{"formula": "periclase (magnesia)", "case": "As_Mg center, uncharged, spin magnetic moment 1 μB", "xc": "DFT-PBEsol", "nearest-neighbor As–O distance (4 O atoms) [Å]": 2.17, "force constant k of the As–O stretch (4 nearest O atoms) [eV/Å²]": 1.7, "As–O distance (5th to 6th nearest O atoms) [Å]": 2.34, "As–O stretching force constant for the 5th to 6th nearest O atoms [eV/Å²]": 3.5}